We ran r²SCAN+D3(BJ) on a neutral Ti self-interstitial (Ti_i) in BaTiAs2O8 (space group P-3) (36-atom cell, from the pure elements) and found that its E_f is -2.4 eV.
We ran PBEsol on the (100) surface of YCuO3 (space group Pnma) (6.2 Å film) and found that its surface energy is 1.1 J/m².
When a Fe dopant on a Pd site (FePd) in PdIn (space group Pm-3m) (1 in 16) is calculated with r2SCAN (remark: doubtful), the total spin moment per cell is 2.241 μ_B.
We ran HSE06 on the (001) surface of CoNi2Al2 (space group I4/mmm) (7.2 Å film) and found that its calculated bandgap energy is 0.0 eV.
When LiMgLa2Rh2Si4 (space group C222) is calculated with MACE-MPA-0 (machine-learned potential), the ΔHf is -0.8 eV per atom.
We ran r²SCAN+rVV10 on the (010) surface of ZrTaC2 (space group Pmmn) (9.1 Å film) and found that its DOS within ~0.2 eV of EF is 0.191 states/eV per atom.
We ran N12 on the (100) surface of TaRuCu2 (space group I4/mmm) (7.3 Å film) and found that its DOS within ~0.2 eV of EF is 0.600 states/eV per atom.
We ran HISS on the (100) surface of RuCo2Ni2 (space group C2/m) (7.2 Å film) (remark: doubtful) and found that its workfunction is 4.4 eV.